Simulation summary

Calculations on an O atom (bonded to 2 In and 2 Zn; 3.15 Å from the defect) at interstitial H (charge +1; as a hydroxyl; nearest metals Zn at 2.3 Å, Ga at 2.5 Å, Ga at 2.6 Å, Zn at 2.7 Å and Ga at 3.1 Å) in amorphous In-Ga-Zn-O (In:Ga:Zn = 1:3:6) with DFT-r2SCAN (remark: not checked against measurements; a learned potential made the glass; without the cell's charged background, about 0.2 eV higher per unit of positive charge; with the core hole its sign may differ) yield an initial-state ΔBE(O 1s) vs. the O mean in the defect-free film of -0.15 eV and a ΔE_B(O 1s, initial state) with respect to the same site in the defect-free cell of 0.12 eV.
With DFT-r2SCAN, we obtain for an O atom (bonded to 2 In and 1 Ga; 2.62 Å from the defect) at an O vacancy holding one H (charge +1; as H on metal; the missing O was bonded to 1 In and 2 Ga; nearest metals Ga at 1.9 Å, In at 2.3 Å, Ga at 2.5 Å, Ga at 2.8 Å and Ga at 3.5 Å) in amorphous In-Ga oxide (In:Ga = 1:2) (remark: not checked against measurements; a learned potential made the glass; without the cell's charged background, about 0.2 eV higher per unit of positive charge; with the core hole its sign may differ) an initial-state ΔBE(O 1s) vs. the O mean in the defect-free film of -0.23 eV and a ΔE_B(O 1s, initial state) with respect to the same site in the defect-free cell of 0.08 eV.
With DFT-r2SCAN, we obtain for an O atom (neighbours Ga at 1.82 Å (which has 4 O), Zn at 2.08 Å (4 O), Zn at 2.09 Å (4 O), In at 2.26 Å (4 O); 2.1 Å from the defect) at an O vacancy (charge 0; the missing O was bonded to 1 In and 2 Ga; nearest metals In at 1.6 Å, Ga at 1.7 Å, Ga at 2.2 Å, Zn at 3.4 Å and Zn at 3.5 Å) in amorphous In-Ga-Zn oxide (In:Ga:Zn = 2:1:1) (remark: not checked against measurements; a learned potential made the glass; with the core hole its sign may differ) an initial-state ΔBE(O 1s) vs. the O mean in the defect-free film of 0.40 eV and a ΔE_B(O 1s, initial state) with respect to the same site in the defect-free cell of 0.35 eV.
Calculations on an O atom (bonded to 2 In and 1 Zn; 2.96 Å from the defect) at an O vacancy with one H 3.6 Å away (charge -1; as H on metal; the missing O was bonded to 2 In and 2 Zn; the metals nearest to the vacant site are In at 1.8 Å, In at 2.1 Å, Zn at 2.3 Å, Zn at 2.4 Å and In at 3.5 Å) in amorphous In-Ga-Zn-O (In:Ga:Zn = 1:1:4) with DFT-r2SCAN (remark: not checked against measurements; a learned potential made the glass; it may ionize in a larger cell; metals trap two of the electrons, and in HSE06 such forms are almost never as stable as charge +1; without the cell's charged background, about 0.2 eV higher per unit of positive charge; with the core hole its sign may differ) yield an initial-state ΔBE(O 1s) vs. the O mean in the defect-free film of -0.52 eV and a ΔE_B(O 1s, initial state) with respect to the same site in the defect-free cell of -0.28 eV.
With DFT-r2SCAN, we obtain for an O atom (bonded to 1 In and 3 Zn; 3.85 Å from the defect) at interstitial H (charge +1; as a hydroxyl; nearest metals Zn at 2.4 Å, In at 2.6 Å, Zn at 2.7 Å, In at 2.7 Å and In at 2.8 Å) in amorphous In-Zn-O with In:Zn = 5:1 (remark: not checked against measurements; a learned potential made the glass; without the cell's charged background, about 0.2 eV higher per unit of positive charge; with the core hole its sign may differ) an initial-state ΔBE(O 1s) vs. the O mean in the defect-free film of 0.38 eV and a ΔE_B(O 1s, initial state) with respect to the same site in the defect-free cell of 0.11 eV.
Calculations on an O atom (bonded to 1 In, 2 Ga and 1 Zn; 2.93 Å from the defect) at interstitial H (charge -1; as H on metal; nearest metals In at 1.8 Å, Ga at 2.0 Å, Zn at 2.0 Å, Ga at 2.8 Å and Ga at 3.1 Å) in amorphous In-Ga-Zn oxide (In:Ga:Zn = 3:2:1) with DFT-r2SCAN (remark: not checked against measurements; a learned potential made the glass; usually not the lowest form at this charge; without the cell's charged background, about 0.2 eV higher per unit of positive charge; with the core hole its sign may differ) yield an initial-state ΔBE(O 1s) vs. the O mean in the defect-free film of 0.10 eV and a ΔE_B(O 1s, initial state) with respect to the same site in the defect-free cell of 0.19 eV.
With DFT-r2SCAN, we obtain for an O atom (bonded to 2 In and 2 Zn; 3.62 Å from the defect) at an O vacancy with one H 4.4 Å away (charge +1; as H on metal; the missing O was bonded to 2 Ga and 1 Zn; the metals nearest to the vacant site are Ga at 1.8 Å, Ga at 2.0 Å, Zn at 2.7 Å, Zn at 2.9 Å and Zn at 3.2 Å) in InGaZnO₄ (amorphous, quench rate = 3 K/ps) (remark: not checked against measurements; a learned potential made the glass; without the cell's charged background, about 0.2 eV higher per unit of positive charge; with the core hole its sign may differ) an initial-state ΔBE(O 1s) vs. the O mean in the defect-free film of -0.09 eV and a ΔE_B(O 1s, initial state) with respect to the same site in the defect-free cell of 0.10 eV.
With DFT-r2SCAN, we obtain for an O atom (neighbours Ga at 1.86 Å (which has 4 O), Zn at 2.02 Å (3 O), Zn at 2.03 Å (5 O), Zn at 2.15 Å (4 O); 2.67 Å from the defect) at an O vacancy (charge 0; the missing O was bonded to 1 Ga and 3 Zn; nearest metals Zn at 1.5 Å, Ga at 1.7 Å, Zn at 2.2 Å, Zn at 2.2 Å and Zn at 3.3 Å) in amorphous Ga-Zn-O with Ga:Zn = 1:2 (remark: not checked against measurements; a learned potential made the glass; with the core hole its sign may differ) an initial-state ΔBE(O 1s) vs. the O mean in the defect-free film of -0.09 eV and a ΔE_B(O 1s, initial state) with respect to the same site in the defect-free cell of 0.32 eV.
Calculations on an O atom (bonded to 4 Ga; 3.25 Å from the defect) at an O vacancy holding two H (charge +2; as one H on metal and a hydroxyl; the missing O was bonded to 1 In and 2 Ga; nearest metals Ga at 1.8 Å, Ga at 1.9 Å, In at 2.3 Å, Ga at 3.1 Å and Ga at 3.3 Å) in amorphous In-Ga oxide (In:Ga = 1:5) with DFT-r2SCAN (remark: not checked against measurements; a learned potential made the glass; without the cell's charged background, about 0.2 eV higher per unit of positive charge; with the core hole its sign may differ) yield an initial-state ΔBE(O 1s) vs. the O mean in the defect-free film of 0.49 eV and a ΔE_B(O 1s, initial state) with respect to the same site in the defect-free cell of 0.07 eV.
With DFT-r2SCAN, we obtain for an O atom (bonded to 4 In; 2.71 Å from the defect) at an O vacancy holding one H (charge -1; as H on metal; the missing O was bonded to 2 In and 2 Zn; nearest metals In at 2.2 Å, In at 2.3 Å, Zn at 2.4 Å, Ga at 2.9 Å and Zn at 3.0 Å) in amorphous In-Ga-Zn-O (In:Ga:Zn = 2:1:3) (remark: not checked against measurements; a learned potential made the glass; it may ionize in a larger cell; metals trap two of the electrons, and in HSE06 such forms are almost never as stable as charge +1; without the cell's charged background, about 0.2 eV higher per unit of positive charge; with the core hole its sign may differ) an initial-state ΔBE(O 1s) vs. the O mean in the defect-free film of 0.10 eV and a ΔE_B(O 1s, initial state) with respect to the same site in the defect-free cell of -0.06 eV.
Calculations on an O atom (bonded to 2 Ga and 1 Zn; 3.58 Å from the defect) at an O vacancy (charge 0; the missing O was bonded to 2 In and 1 Ga; nearest metals In at 1.3 Å, In at 1.8 Å, Ga at 2.9 Å, Zn at 3.3 Å and Zn at 3.5 Å) in amorphous In-Ga-Zn-O (In:Ga:Zn = 1:3:2) with DFT-r2SCAN (remark: not checked against measurements; a learned potential made the glass; with the core hole its sign may differ) yield an initial-state ΔBE(O 1s) vs. the O mean in the defect-free film of 0.09 eV and a ΔE_B(O 1s, initial state) with respect to the same site in the defect-free cell of 0.04 eV.
With DFT-r2SCAN, we obtain for an O atom (bonded to 1 In, 1 Ga and 1 Zn; to 1 In, 2 Ga and 1 Zn without the defect; 3.40 Å from the defect) at an O vacancy holding two H (charge +2; as one H on metal and a hydroxyl; the missing O was bonded to 2 Ga and 1 Zn; nearest metals Ga at 1.9 Å, Ga at 2.2 Å, Zn at 2.6 Å, Ga at 3.0 Å and Ga at 3.6 Å) in amorphous In-Ga-Zn-O (In:Ga:Zn = 1:4:1) (remark: not checked against measurements; a learned potential made the glass; without the cell's charged background, about 0.2 eV higher per unit of positive charge; with the core hole its sign may differ) an initial-state ΔBE(O 1s) vs. the O mean in the defect-free film of -0.12 eV and a ΔE_B(O 1s, initial state) with respect to the same site in the defect-free cell of -0.04 eV.
With DFT-r2SCAN, we obtain for an O atom (bonded to 2 In and 1 Ga; 2.96 Å from the defect) at interstitial H (charge -1; as a hydroxyl; nearest metals Zn at 2.5 Å, Zn at 2.6 Å, Zn at 2.6 Å, Zn at 2.6 Å and In at 2.7 Å) in amorphous In-Ga-Zn-O (In:Ga:Zn = 1:1:2) (remark: not checked against measurements; a learned potential made the glass; it may ionize in a larger cell; metals trap two of the electrons, and in HSE06 such forms are almost never as stable as charge +1; includes a lasting rearrangement of the glass; without the cell's charged background, about 0.2 eV higher per unit of positive charge; with the core hole its sign may differ) an initial-state ΔBE(O 1s) vs. the O mean in the defect-free film of 0.01 eV and a ΔE_B(O 1s, initial state) with respect to the same site in the defect-free cell of 0.04 eV.
With DFT-r2SCAN, we obtain for an O atom (bonded to 1 Ga and 2 Zn; 3.58 Å from the defect) at an O vacancy holding one H (charge +1; as H on metal; the missing O was bonded to 1 Ga and 2 Zn; nearest metals Zn at 1.7 Å, Zn at 1.8 Å, Ga at 2.9 Å, Zn at 3.0 Å and Zn at 3.5 Å) in amorphous Ga-Zn-O with Ga:Zn = 1:5 (remark: not checked against measurements; a learned potential made the glass; without the cell's charged background, about 0.2 eV higher per unit of positive charge; with the core hole its sign may differ) an initial-state ΔBE(O 1s) vs. the O mean in the defect-free film of -0.18 eV and a ΔE_B(O 1s, initial state) with respect to the same site in the defect-free cell of 0.04 eV.
Calculations on an O atom (bonded to 3 In; to 4 In without the defect; 2.70 Å from the defect) at an O vacancy holding one H (charge -1; as H on metal; the missing O was bonded to 4 In; nearest metals In at 2.0 Å, In at 2.2 Å, In at 2.4 Å, In at 2.6 Å and Ga at 3.4 Å) in amorphous In-Ga-O with In:Ga = 2:1 with DFT-r2SCAN (remark: not checked against measurements; a learned potential made the glass; it may ionize in a larger cell; metals trap two of the electrons, and in HSE06 such forms are almost never as stable as charge +1; includes a lasting rearrangement of the glass; without the cell's charged background, about 0.2 eV higher per unit of positive charge; with the core hole its sign may differ) yield an initial-state ΔBE(O 1s) vs. the O mean in the defect-free film of 0.20 eV and a ΔE_B(O 1s, initial state) with respect to the same site in the defect-free cell of 0.41 eV.
With DFT-r2SCAN, we obtain for an O atom (bonded to 3 In and 1 Ga; 3.87 Å from the defect) at an O vacancy (charge 0; the missing O was bonded to 3 In; nearest metals In at 1.5 Å, In at 2.2 Å, In at 2.6 Å, In at 3.5 Å and Zn at 3.5 Å) in amorphous In-Ga-Zn-O (In:Ga:Zn = 5:1:6) (remark: not checked against measurements; a learned potential made the glass; includes a lasting rearrangement of the glass; with the core hole its sign may differ) an initial-state ΔBE(O 1s) vs. the O mean in the defect-free film of 0.30 eV and a ΔE_B(O 1s, initial state) with respect to the same site in the defect-free cell of -0.10 eV.
Calculations on an O atom (bonded to 2 In and 2 Zn; 3.06 Å from the defect) at an O vacancy holding two H (charge +2; as one H on metal and a hydroxyl; the missing O was bonded to 3 In and 1 Zn; nearest metals Zn at 1.8 Å, In at 2.2 Å, In at 2.3 Å, In at 2.8 Å and In at 3.0 Å) in amorphous In-Zn-O with In:Zn = 1:1 with DFT-r2SCAN (remark: not checked against measurements; a learned potential made the glass; without the cell's charged background, about 0.2 eV higher per unit of positive charge; with the core hole its sign may differ) yield an initial-state ΔBE(O 1s) vs. the O mean in the defect-free film of 0.33 eV and a ΔE_B(O 1s, initial state) with respect to the same site in the defect-free cell of 0.25 eV.
Calculations on an O atom (bonded to 2 In and 2 Zn; 3.70 Å from the defect) at interstitial H (charge +1; as a hydroxyl; nearest metals Zn at 2.4 Å, Zn at 2.4 Å, Zn at 2.5 Å, Zn at 2.6 Å and In at 2.8 Å) in amorphous In-Zn-O with In:Zn = 1:2 with DFT-r2SCAN (remark: not checked against measurements; a learned potential made the glass; without the cell's charged background, about 0.2 eV higher per unit of positive charge; with the core hole its sign may differ) yield an initial-state ΔBE(O 1s) vs. the O mean in the defect-free film of -0.15 eV and a ΔE_B(O 1s, initial state) with respect to the same site in the defect-free cell of -0.03 eV.
Calculations on an O atom (bonded to 2 Ga and 1 Zn; to 2 Ga without the defect; 3.22 Å from the defect) at an O vacancy holding two H (charge +2; as one H on metal and a hydroxyl; the missing O was bonded to 2 Ga and 1 Zn; nearest metals Ga at 1.5 Å, Zn at 2.4 Å, Ga at 2.5 Å, Zn at 3.1 Å and Zn at 3.3 Å) in amorphous Ga-Zn-O with Ga:Zn = 1:1 with DFT-r2SCAN (remark: not checked against measurements; a learned potential made the glass; without the cell's charged background, about 0.2 eV higher per unit of positive charge; with the core hole its sign may differ) yield an initial-state ΔBE(O 1s) vs. the O mean in the defect-free film of 0.45 eV and a ΔE_B(O 1s, initial state) with respect to the same site in the defect-free cell of 1.29 eV.
Calculations on an O atom (bonded to 2 Ga and 2 Zn; 3.74 Å from the defect) at an O vacancy holding one H (charge +1; as H on metal; the missing O was bonded to 2 Ga and 1 Zn; nearest metals Ga at 1.7 Å, Zn at 1.8 Å, Ga at 3.0 Å, Zn at 3.3 Å and Ga at 3.5 Å) in amorphous Ga-Zn-O with Ga:Zn = 2:1 with DFT-r2SCAN (remark: not checked against measurements; a learned potential made the glass; without the cell's charged background, about 0.2 eV higher per unit of positive charge; with the core hole its sign may differ) yield an initial-state ΔBE(O 1s) vs. the O mean in the defect-free film of -0.21 eV and a ΔE_B(O 1s, initial state) with respect to the same site in the defect-free cell of -0.03 eV.
With DFT-r2SCAN, we obtain for an O atom (of a hydroxyl; neighbours In at 2.20 Å (which has 5 O), In at 2.27 Å (4 O), In at 2.27 Å (6 O); H at 1.028 Å; 1.03 Å from the defect) at interstitial H (charge -1; as a hydroxyl; nearest metals In at 2.5 Å, In at 2.6 Å, In at 2.8 Å, In at 2.9 Å and In at 3.3 Å) in In₂O₃ with an amorphous structure (remark: not checked against measurements; a learned potential made the glass; it may ionize in a larger cell; metals trap two of the electrons, and in HSE06 such forms are almost never as stable as charge +1; without the cell's charged background, about 0.2 eV higher per unit of positive charge; with the core hole its sign may differ) an initial-state ΔBE(O 1s) vs. the O mean in the defect-free film of 0.47 eV and a ΔE_B(O 1s, initial state) with respect to the same site in the defect-free cell of 0.24 eV.
With DFT-r2SCAN, we obtain for an O atom (of a hydroxyl; neighbours Zn at 2.02 Å (which has 4 O), In at 2.21 Å (6 O), In at 2.42 Å (5 O); H at 0.986 Å; 0.99 Å from the defect) at interstitial H (charge -1; as a hydroxyl; nearest metals Zn at 2.5 Å, Zn at 2.5 Å, Zn at 2.6 Å, Zn at 2.7 Å and In at 2.9 Å) in amorphous In-Zn-O with In:Zn = 1:5 (remark: not checked against measurements; a learned potential made the glass; it may ionize in a larger cell; metals trap two of the electrons, and in HSE06 such forms are almost never as stable as charge +1; includes a lasting rearrangement of the glass; without the cell's charged background, about 0.2 eV higher per unit of positive charge; with the core hole its sign may differ) an initial-state ΔBE(O 1s) vs. the O mean in the defect-free film of 0.95 eV and a ΔE_B(O 1s, initial state) with respect to the same site in the defect-free cell of 0.88 eV.
With DFT-r2SCAN, we obtain for an O atom (bonded to 1 In, 2 Ga and 1 Zn; 3.50 Å from the defect) at an O vacancy holding one H (charge -1; as H on metal; the missing O was bonded to 2 In and 2 Ga; nearest metals In at 1.6 Å, In at 2.1 Å, Ga at 2.2 Å, Ga at 2.3 Å and Zn at 3.4 Å) in amorphous In-Ga-Zn-O (In:Ga:Zn = 2:3:1) (remark: not checked against measurements; a learned potential made the glass; metals trap two of the electrons, and in HSE06 such forms are almost never as stable as charge +1; without the cell's charged background, about 0.2 eV higher per unit of positive charge; with the core hole its sign may differ) an initial-state ΔBE(O 1s) vs. the O mean in the defect-free film of 0.00 eV and a ΔE_B(O 1s, initial state) with respect to the same site in the defect-free cell of -0.27 eV.
With DFT-r2SCAN, we obtain for an O atom (bonded to 4 In; 2.99 Å from the defect) at interstitial H (charge -1; as H on metal; nearest metals In at 1.8 Å, In at 2.1 Å, Zn at 3.0 Å, In at 3.1 Å and In at 3.4 Å) in amorphous In-Ga-Zn oxide (In:Ga:Zn = 4:1:1) (remark: not checked against measurements; a learned potential made the glass; usually not the lowest form at this charge; without the cell's charged background, about 0.2 eV higher per unit of positive charge; with the core hole its sign may differ) an initial-state ΔBE(O 1s) vs. the O mean in the defect-free film of -0.04 eV and a ΔE_B(O 1s, initial state) with respect to the same site in the defect-free cell of -0.09 eV.
With DFT-r2SCAN, we obtain for an O atom (bonded to 3 In and 1 Ga; 2.83 Å from the defect) at an O vacancy (charge +2; the missing O was bonded to 2 In, 1 Ga and 1 Zn; nearest metals Ga at 1.6 Å, Zn at 2.1 Å, In at 2.6 Å, In at 2.8 Å and Zn at 3.4 Å) in amorphous In-Ga-Zn-O (In:Ga:Zn = 2:1:2) (remark: not checked against measurements; a learned potential made the glass; without the cell's charged background, about 0.2 eV higher per unit of positive charge; with the core hole its sign may differ) an initial-state ΔBE(O 1s) vs. the O mean in the defect-free film of 0.00 eV and a ΔE_B(O 1s, initial state) with respect to the same site in the defect-free cell of 0.21 eV.
With DFT-r2SCAN, we obtain for an O atom (bonded to 1 In and 3 Zn; 2.81 Å from the defect) at an O vacancy with one H 4.1 Å away (charge -1; as H on metal; the missing O was bonded to 1 In and 3 Zn; the metals nearest to the vacant site are In at 1.4 Å, Zn at 1.8 Å, Zn at 2.1 Å, Zn at 2.7 Å and Zn at 3.3 Å) in amorphous In-Zn-O with In:Zn = 1:3 (remark: not checked against measurements; a learned potential made the glass; it may ionize in a larger cell; metals trap two of the electrons, and in HSE06 such forms are almost never as stable as charge +1; without the cell's charged background, about 0.2 eV higher per unit of positive charge; with the core hole its sign may differ) an initial-state ΔBE(O 1s) vs. the O mean in the defect-free film of 0.19 eV and a ΔE_B(O 1s, initial state) with respect to the same site in the defect-free cell of 0.21 eV.
Calculations on an O atom (bonded to 4 In; to 3 In without the defect; 3.57 Å from the defect) at interstitial H (charge -1; as H on metal; nearest metals In at 1.8 Å, In at 2.1 Å, In at 2.3 Å, In at 2.8 Å and In at 3.5 Å) in amorphous In-Ga oxide (In:Ga = 3:1) with DFT-r2SCAN (remark: not checked against measurements; a learned potential made the glass; usually not the lowest form at this charge; without the cell's charged background, about 0.2 eV higher per unit of positive charge; with the core hole its sign may differ) yield an initial-state ΔBE(O 1s) vs. the O mean in the defect-free film of -0.09 eV and a ΔE_B(O 1s, initial state) with respect to the same site in the defect-free cell of 0.32 eV.
Calculations on an O atom (neighbours Ga at 1.81 Å (which has 4 O), In at 2.01 Å (5 O), Zn at 2.48 Å (5 O)) in amorphous In-Ga-Zn-O (In:Ga:Zn = 1:2:1) (defect-free, quenched sample 6) with DFT-r2SCAN (remark: not checked against measurements; a learned potential made the glass) yield an initial-state ΔBE(O 1s) vs. the O mean in the defect-free film of -0.54 eV.
Calculations on an O atom (neighbours Zn at 2.02 Å (which has 3 O), In at 2.16 Å (5 O), In at 2.20 Å (6 O), In at 2.24 Å (6 O); 3.2 Å from the defect) at interstitial H (charge -1; as H on metal; nearest metals Zn at 1.6 Å, Zn at 1.7 Å, In at 2.9 Å, In at 3.3 Å and Zn at 3.6 Å) in amorphous In-Zn-O with In:Zn = 2:1 with DFT-r2SCAN (remark: not checked against measurements; a learned potential made the glass; usually not the lowest form at this charge; includes a lasting rearrangement of the glass; without the cell's charged background, about 0.2 eV higher per unit of positive charge; with the core hole its sign may differ) yield an initial-state ΔBE(O 1s) vs. the O mean in the defect-free film of 0.26 eV and a ΔE_B(O 1s, initial state) with respect to the same site in the defect-free cell of 0.79 eV.
Calculations on an O atom (bonded to 1 In, 1 Ga and 2 Zn; 2.92 Å from the defect) at interstitial H (charge -1; as H on metal; nearest metals In at 1.9 Å, In at 2.2 Å, Ga at 2.8 Å, Zn at 2.9 Å and In at 2.9 Å) in amorphous In-Ga-Zn-O (In:Ga:Zn = 3:1:1) with DFT-r2SCAN (remark: not checked against measurements; a learned potential made the glass; usually not the lowest form at this charge; without the cell's charged background, about 0.2 eV higher per unit of positive charge; with the core hole its sign may differ) yield an initial-state ΔBE(O 1s) vs. the O mean in the defect-free film of 0.02 eV and a ΔE_B(O 1s, initial state) with respect to the same site in the defect-free cell of -0.29 eV.
With DFT-r2SCAN, we obtain for an O atom (bonded to 3 Ga; 3.68 Å from the defect) (the lower in shift of 2 such) at an O vacancy (charge 0; the missing O was bonded to 4 Ga; nearest metals Ga at 2.0 Å, Ga at 2.1 Å, Ga at 2.3 Å, Ga at 2.3 Å and Ga at 3.1 Å) in Ga₂O₃ with an amorphous structure (remark: not checked against measurements; a learned potential made the glass; with the core hole its sign may differ) an initial-state ΔBE(O 1s) vs. the O mean in the defect-free film of -0.87 eV and a ΔE_B(O 1s, initial state) with respect to the same site in the defect-free cell of -0.07 eV.
With DFT-r2SCAN, we obtain for an O atom (bonded to 2 In and 1 Ga; to 2 In, 1 Ga and 1 Zn without the defect; 3.19 Å from the defect) at interstitial H (charge +1; as a hydroxyl; nearest metals In at 2.7 Å, In at 2.7 Å, In at 2.9 Å, Zn at 3.1 Å and In at 3.1 Å) in amorphous In-Ga-Zn-O (In:Ga:Zn = 10:1:1) (remark: not checked against measurements; a learned potential made the glass; without the cell's charged background, about 0.2 eV higher per unit of positive charge; with the core hole its sign may differ) an initial-state ΔBE(O 1s) vs. the O mean in the defect-free film of -0.23 eV and a ΔE_B(O 1s, initial state) with respect to the same site in the defect-free cell of 0.04 eV.